DFT results

Task: estimate the r2SCAN result for ordered NiGa0.5Al0.5 (No. 123).
Answer: net spin moment 0.00 μ_B/atom

Task: estimate the r2SCAN+U result for Mg3Mo7O24 (No. 4).
Answer: net spin moment 0.00 μ_B/atom